We ran DFT (r2SCAN) on CeRhAl [Pnma] and found that its magnetisation is 0.14 T and its spin polarisation at Fermi level is 37 %.
We ran DFT (r2SCAN) on Fe2Pt8Ga [C2/m] and found that its magnetisation is 0.62 T and its spin polarisation at Fermi level is -33 %.